Simulation summary

At the HSE06 level, a F substitutional on Se (F_Se) in Zn3BeSe4 in P-43m shows a transition level above valence band (+1/-1) of 2.00 eV and a transition level below conduction band (+1/-1) of 0.99 eV.